Crystal  Space group  Theory  Remark  Result
SnSiSe4  P-42c  r2SCAN and r2SCAN+rVV10  signs depend on the cell's orientation  ionic contribution to the Pockels coefficient r41 -1.57 pm/V; ionic contribution to the Pockels coefficient r63 -0.77 pm/V
Mg2InTaN4  I-42m  DFT (r2SCAN)  signs depend on the cell's orientation  ionic contribution to the Pockels coefficient r41 0.39 pm/V; ionic contribution to the Pockels coefficient r63 0.04 pm/V
CuZn2AlTe4  I-42m  r2SCAN and r2SCAN+rVV10  signs depend on the cell's orientation  ionic contribution to the Pockels coefficient r41 -0.31 pm/V; ionic contribution to the Pockels coefficient r63 -0.14 pm/V
AgBiMo2O8  I-4  DFT (r2SCAN)  signs depend on the cell's orientation  ionic contribution to the Pockels coefficient r51 6.39 pm/V; ionic contribution to the Pockels coefficient r63 -5.38 pm/V; ionic contribution to the Pockels coefficient r41 -3.94 pm/V; ionic contribution to the Pockels coefficient r13 2.57 pm/V
Mg3Se2S  Cc  r2SCAN and r2SCAN+rVV10  signs depend on the cell's orientation  ionic contribution to the Pockels coefficient r21 -0.56 pm/V; ionic contribution to the Pockels coefficient r33 -0.77 pm/V; ionic contribution to the Pockels coefficient r62 -0.55 pm/V; ionic contribution to the Pockels coefficient r11 0.54 pm/V; ionic contribution to the Pockels coefficient r13 0.39 pm/V; ionic contribution to the Pockels coefficient r23 0.39 pm/V
ordered AgGaTe0.5S1.5  C2  DFT (r2SCAN)  signs depend on the cell's orientation  ionic contribution to the Pockels coefficient r32 -1.17 pm/V; ionic contribution to the Pockels coefficient r43 -0.94 pm/V; ionic contribution to the Pockels coefficient r52 -0.81 pm/V; ionic contribution to the Pockels coefficient r63 -0.63 pm/V; ionic contribution to the Pockels coefficient r41 -0.72 pm/V; ionic contribution to the Pockels coefficient r22 -0.17 pm/V
ordered Mg0.25Zn0.75Se  P-43m  DFT (r2SCAN)  signs depend on the cell's orientation  ionic contribution to the Pockels coefficient r41 -0.09 pm/V
Cu2WSe4  I-42m  r2SCAN and r2SCAN+rVV10  signs depend on the cell's orientation  ionic contribution to the Pockels coefficient r41 0.29 pm/V; ionic contribution to the Pockels coefficient r63 0.46 pm/V
bismuth disulfide  P2_1  r2SCAN and r2SCAN+rVV10  signs depend on the cell's orientation  ionic contribution to the Pockels coefficient r22 -1.62 pm/V; ionic contribution to the Pockels coefficient r61 -3.85 pm/V; ionic contribution to the Pockels coefficient r43 -0.94 pm/V; ionic contribution to the Pockels coefficient r12 -1.43 pm/V; ionic contribution to the Pockels coefficient r32 -0.52 pm/V; ionic contribution to the Pockels coefficient r52 -0.01 pm/V
SrSi7N10  Pc  DFT (r2SCAN)  signs depend on the cell's orientation  ionic contribution to the Pockels coefficient r33 1.99 pm/V; ionic contribution to the Pockels coefficient r13 1.33 pm/V; ionic contribution to the Pockels coefficient r31 0.73 pm/V; ionic contribution to the Pockels coefficient r11 0.83 pm/V; ionic contribution to the Pockels coefficient r23 0.66 pm/V; ionic contribution to the Pockels coefficient r21 0.51 pm/V
zinc telluride  P6_422  r2SCAN and r2SCAN+rVV10  signs depend on the cell's orientation  ionic contribution to the Pockels coefficient r41 0.38 pm/V
CaSbF5  Cc  DFT (r2SCAN)  signs depend on the cell's orientation  ionic contribution to the Pockels coefficient r42 2.55 pm/V; ionic contribution to the Pockels coefficient r33 1.72 pm/V; ionic contribution to the Pockels coefficient r62 -1.44 pm/V; ionic contribution to the Pockels coefficient r53 -0.95 pm/V; ionic contribution to the Pockels coefficient r23 0.58 pm/V; ionic contribution to the Pockels coefficient r11 -0.93 pm/V
YMgCuP2  P3m1  DFT (r2SCAN)  signs depend on the cell's orientation  ionic contribution to the Pockels coefficient r13 -3.18 pm/V; ionic contribution to the Pockels coefficient r51 -1.28 pm/V; ionic contribution to the Pockels coefficient r33 -1.16 pm/V; ionic contribution to the Pockels coefficient r22 0.21 pm/V
MgAl2Te4  I-42m  r2SCAN and r2SCAN+rVV10  signs depend on the cell's orientation  ionic contribution to the Pockels coefficient r63 0.05 pm/V; ionic contribution to the Pockels coefficient r41 -0.28 pm/V
InAl2P3  Cc  DFT (r2SCAN)  signs depend on the cell's orientation  ionic contribution to the Pockels coefficient r33 0.42 pm/V; ionic contribution to the Pockels coefficient r21 0.28 pm/V; ionic contribution to the Pockels coefficient r62 0.32 pm/V; ionic contribution to the Pockels coefficient r11 -0.36 pm/V; ionic contribution to the Pockels coefficient r51 -0.21 pm/V; ionic contribution to the Pockels coefficient r42 -0.23 pm/V
SrLaCoO4  I4mm  r2SCAN and r2SCAN+U  signs depend on the cell's orientation  ionic contribution to the Pockels coefficient r13 5.43 pm/V; ionic contribution to the Pockels coefficient r51 1.09 pm/V; ionic contribution to the Pockels coefficient r33 -2.03 pm/V